DFT results

Compound  System  Method  Remark  Mean Br-Mo ICOHP (added Br bonded to 2 Mo) [eV]  Mean Br-Mo bond order ICOBI (added Br bonded to 2 Mo)
initially bare Mo(211), after adsorbing 16.5 Br per nm²  0.97 nm² cell  r2SCAN+rVV10  a rebuilt layer, which a real surface needn't reach; from a provisional projection; r2SCAN+rVV10's magnetism here may be an artefact  -2.46  0.45